Computed values

According to r2SCAN meta-GGA, a Zn atom (bonded to 4 O; 3.14 Å from the defect) at interstitial H (charge -1; as a hydroxyl; nearest metals Zn at 2.5 Å, Ga at 2.7 Å, Zn at 2.7 Å, In at 2.8 Å and Zn at 2.8 Å) in amorphous InGaZnO4 (a-InGaZnO4) (remark: such values missed their lab check; a learned potential made the glass; metals trap two of the electrons, and in HSE06 such forms are almost never as stable as charge +1; includes a lasting rearrangement of the glass) has a quadrupole coupling C_Q of ⁶⁷Zn of 19.4 MHz and a field-gradient asymmetry η of 0.45.

According to transition-state theory on r2SCAN+rVV10, the reaction PhSH → SPh* + H* (by S-H scission, opening one of the surface's Si-O bonds; PhSH = benzenethiol) on OH-terminated amorphous SiO2 (4.1 OH nm⁻²) (1.45 nm² cell, gas at 10 Pa) (remark: this method missed its lab check on sticking probabilities; one patch of a glass that a learned potential made; the product can fall back, so it assumes a further step that takes 1 s; the slab has a lower form; with estimated vibrations) has a log10 of the net rate per site in s⁻¹, ignoring competing reactions (150 °C) of -16.8, a log10 of the net rate per site in s⁻¹, ignoring competing reactions (250 °C) of -16.5, a log10 of the net rate per site in s⁻¹, ignoring competing reactions (350 °C) of -16.3 and a log10 of the net rate per site in s⁻¹, ignoring competing reactions (450 °C) of -16.2.